Simulation summary

| Formula | System | Functional | Remark | lg(r$_{net}$ / s⁻¹) per site, competing pathways excluded, T = 150 °C | lg(r$_{net}$ / s⁻¹) per site, competing pathways excluded, T = 250 °C | lg(r$_{net}$ / s⁻¹) per site, competing pathways excluded, T = 350 °C | lg(r$_{net}$ / s⁻¹) per site, competing pathways excluded, T = 450 °C |
|---|---|---|---|---|---|---|---|
| clean tungsten (110) surface | reaction Mo(NtBu)2(NMe2)2 → C12H29MoN4* + H* (by C-H scission; Mo(NtBu)2(NMe2)2 = bis(tert-butylimido)bis(dimethylamido)molybdenum), 1.48 nm² cell, gas at 10 Pa | transition-state theory on rev-vdW-DF2//r2SCAN+rVV10 | this method missed its lab check on sticking probabilities; with estimated vibrations | 4.2 | 4.1 | 4.1 | 4.0 |